AgFeO3 in Cmcm
functional: r²SCAN+U
theoretical density: 5.87 g/cc

Sr7Co16PdO32 in Pm
functional: r²SCAN+U
theoretical density: 5.86 g/cc
energy relative to competing phases: 96 meV atom⁻¹

Ba2KO9Ru2Sr in P6_3/mmc
functional: r²SCAN
theoretical density: 5.28 g/cc
energy relative to competing phases: 37 meV atom⁻¹
cohesive energy per atom: 5.03 eV atom⁻¹
Fermi-level density of states: 0.34 per eV per atom

AuCa2N in R-3m
functional: r²SCAN
theoretical density: 6.01 g/cc
energy relative to competing phases: 17 meV atom⁻¹
cohesive energy per atom: 4.00 eV atom⁻¹

ordered Cs0.5Rb0.5Al3O2N2 in C222
functional: r²SCAN+rVV10
theoretical density: 4.16 g/cc
cohesive energy per atom: 5.51 eV atom⁻¹

NiZn3 in Cm
functional: r²SCAN
theoretical density: 8.29 g/cc
energy relative to competing phases: 4 meV atom⁻¹
cohesive energy per atom: 2.47 eV atom⁻¹
Fermi-level density of states: 0.38 per eV per atom

MoO12Sc6 in R-3
functional: r²SCAN
theoretical density: 4.31 g/cc
energy relative to competing phases: 9 meV atom⁻¹
cohesive energy per atom: 6.86 eV atom⁻¹

aluminium tetraoxycarbide in Cmc2_1
functional: r²SCAN
theoretical density: 2.74 g/cc
energy relative to competing phases: 37 meV atom⁻¹
cohesive energy per atom: 6.18 eV atom⁻¹